DFT results

When the Pd atom at the [1-210]-axis symmetric tilt grain boundary on the (10-12) plane of hcp Ru (0.69 nm² per solute atom) is calculated with DFT-r2SCAN (remark: not checked against measurements), the surface binding energy of the solute relative to a substitutional site in bulk Ru, negative for binding, for the site inherited from the cleaved boundary is -0.53 eV.